First-principles data

At the PBEsol ΔSCF on r²SCAN+rVV10 geometries level, an O atom (in C5H2F6O2; bonded to C, and to Si of the surface; accepting an H bond from O) of reacted hexafluoroacetylacetone (enol) (turned into C6H5F6O2 (with CH3 from the slab, on Si)) on low-cristobalite SiO2 (101) facet carrying trimethylsilyloxy groups at 2.4/nm² and OH at 2.4/nm² (coverage 0.61 per nm²) (remark: its lab check passed, but had no case like this; one of several forms of this termination; other products may be lower) shows an O 1s core ionization energy (relative to the vacuum level of the surface with no adsorbate, calibrated using one experimental peak) of 537.39 eV and a binding energy offset of the oxygen 1s photoemission peak from the substrate's own peak of 0.16 eV.